Calculated properties

[r²SCAN] MgNi(CO3)2 [R-3]: volume = 9 A^3/atom
[r2SCAN+U] monoclinic V5F18 [C2/m, no. 12]: volume = 18 A^3/atom
[r2SCAN+rVV10] rhombohedral FeCo3Se8 [R-3, no. 148]: volume = 17 A^3/atom
[r²SCAN] BaOs4As12 [Im-3]: volume = 19 A^3/atom